Simulation summary

Q: What does hybrid DFT (HSE06) give for a nearest-neighbor Sc_Zr–Ti_Zr pair in monoclinic O2Zr in P2_1/c (remark: the host may rearrange around Sc_Zr–Ti_Zr(+2); the host may rearrange around Sc_Zr(+1))?
A: The binding energy (positive if they attract) (Sc_Zr(+1) + Ti_Zr(+1) → Sc_Zr–Ti_Zr(+2)) is 0.08 eV.

Task: estimate the DFT (r2SCAN) result for InPPd5(100) surface in P4/mmm (outermost layer a half layer of Pd2In, subsurface Pd3P).
Answer: tensile surface stress averaged over directions 1.5 N/m

Q: What does hybrid DFT (HSE06) give for AgAl2CuTe4(101) surface in I-4 (outermost layer Ag, subsurface Te, from the bulk band edges)?
A: The ionization potential is 5.41 eV.

Q: What does r2SCAN with HSE06 band edges give for the point defect H_i in β-HfMo2O8?
A: The transition level above valence band (+1/0) is 3.29 eV and the transition level below conduction band (+1/0) is 1.08 eV.